- Cd2Zn3S5 (Cm), neutral missing sulfur atom (site 2 of 5), 30-atom supercell, elemental reference states: PET-MAD-S 1.6 (machine-learned potential) defect formation energy 3.67 eV
- titanium orthosilicate (Cmmm), substitutional aluminum impurity at the silicon site, dopant: Al, 25%: PBEsol computed maximum gap around the Fermi energy 1.274 eV, computed E_LUMO − E_HOMO 0.000 eV
- AuScSSe (P3m1), 2D form, number of layers: 2: PBE+D3(BJ) mean nearest-neighbour distance 2.474 angstrom, thickness excluding van der Waals radii 9.861 angstrom, avg. interlayer spacing 6.370 angstrom
- CaMg (Cmmm): PBE+D3 (remark: doubtful: it includes the strain energy of another functional's geometry) enthalpy of formation -0.09 eV atom⁻¹
- silver indium diselenide (P4/nmm), (100) facet, 7.9 Å thick layer: PBEsol VBM depth below vacuum 4.69 eV
- MgSiP2O8 (Amm2), neutral oxygen interstitial, 24-atom supercell, elemental reference states: r²SCAN defect formation energy 3.06 eV
- BaGa4Se7 (Pc), I substituting for Se (site 7 of 7), 1 in 14: PBEsol (remark: doubtful) energy of substitution 1.22 eV
- Ag2CuIn (I-4m2): PBEsol electronic density of states near the Fermi level (within about 0.2 eV) 0.294 states/eV per atom, ⟨vF⟩ 12.18 10⁵ m/s
- Sr2HfZrN4 (C2/m), (010) surface, 8.3 Å film: PBEsol VBM depth below vacuum 2.58 eV
- L10 NiZn: PBE+D2 electronic density of states near the Fermi level (within about 0.2 eV) 0.310 states/eV per atom, ⟨vF⟩ 7.279 10⁵ m/s
- Ag2AlF5 (P4/mmm): PBEsol cell volume per atom 13.8 A^3/atom
- zinc-blende GaBi (F-43m), (110) surface, 11.4 Å film: PBE work function 4.11 eV